First-principles data

- substitutional Al at the Ni site of the Σ5 (210)[001] symmetric tilt grain boundary in CsCl-type NiAl, substituting on the most open Ni site, one antisite atom per 0.73 nm²: DFT-r2SCAN (remark: not checked against measurements) segregation energy from a substitutional site in bulk NiAl (negative if bound) -0.15 eV